DFT results

Interstitial P in monoclinic As2Se3 in P21/c was studied in DFT-HSE06, where its distance from the P atom to its nearest neighbour, Se (charge +3) equals 2.25 Å, its distance from the P atom to its nearest neighbour, Se (charge +1) equals 2.25 Å, its distance from the P atom to its nearest neighbour, Se (charge -1) equals 2.22 Å and its distance from the P atom to its nearest neighbour, Se (charge -3) equals 2.31 Å.